crystal  system  functional  remark  result
amorphous In-Zn oxide (In:Zn = 1:3)  Zn atom (bonded to 4 O; 2.25 Å from the defect) at an O vacancy (charge +2; the missing O was bonded to 1 In and 3 Zn; nearest metals In at 2.1 Å, Zn at 2.3 Å, Zn at 2.7 Å, Zn at 3.1 Å and Zn at 3.2 Å)  DFT (r2SCAN)  not checked against measurements; a learned potential made the glass; without the cell's charged background, about 0.2 eV higher per unit of positive charge; with the core hole its sign may differ  initial-state Zn 1s core-level binding energy shift relative to the Zn average in the defect-free film 0.78 eV; initial-state Zn 1s core-level shift (CLS) from the same atom's binding energy in the pristine structure 0.44 eV
amorphous InGaZnO4 (cooled at 270 K/ps)  In atom (bonded to 6 O; 3.39 Å from the defect) at interstitial H (charge -1; as H on metal; nearest metals Ga at 1.7 Å, Ga at 1.8 Å, Ga at 2.5 Å, In at 2.8 Å and Ga at 3.2 Å)  HSE06 on r2SCAN geometries  such values missed their lab check, which had only other elements; a learned potential made the glass; usually not the lowest form at this charge; includes a lasting rearrangement of the glass  ¹¹⁵In quadrupolar coupling constant C_Q -210 MHz
Ba-doped, O-deficient tetragonal HfO$_{2}$ (P42/nmc) with Ba on 3.12% of cation sites and compensating vacancies on 1.56% of O sites  polar-phase (001) in-plane lattice, ε$_{∥}$ = 0%, this phase in its lowest-energy epitaxial orientation, single quasirandom Hf$_{31}$BaO$_{63}$ supercell  DFT (PBEsol)  not checked against measurements; the tetragonal cell is distorted, and is tetragonal only on average  direction-averaged optical permittivity 5.11
dissociative ionization of gas-phase Ta(O)H by electron impact to give TaO⁺ + H + 2e⁻  -  r2SCAN-D4//ωB97X-D3(BJ)  not checked against measurements; a ground state's spin is unsure  thermodynamic threshold energy at 0 K 10.52 eV
Zr on W's site beside a vacancy of S in free-standing monolayer 2H-WS2  -  hybrid DFT (HSE06)  the spin is unsure; such sites, shapes and spins missed their lab check  total spin magnetization for charge state +1 3 μ_B; total spin magnetization for charge state 0 2 μ_B
initially unpassivated molybdenum (110) surface with fluorine adsorbed to an areal density of 14.3 atoms/nm²  removal of one surface atom as MoF6(g), lateral cell area of 0.84 nm²  r2SCAN+rVV10  not checked against measurements; an upper bound  E$_{removal}$ (easiest site found, any ligands from the surface) 8.39 eV
one Ar atom on free-standing graphene with a divacancy whose 4 rim atoms are replaced by O  -  r2SCAN+rVV10  -  ZPE correction (permeation TS minus free-gas reference) 0.042 eV
gaseous WCl2(OH)  name: dichloro(hydroxo)tungsten  binary-encounter-Bethe (BEB) theory on Hartree-Fock orbitals with an ωB97M-V threshold  not checked against measurements; Hartree-Fock's electronic state may differ from DFT's  peak electron-impact total ionization cross section (TICS) 12.3 Å²; electron energy at the ionization cross section maximum 75 eV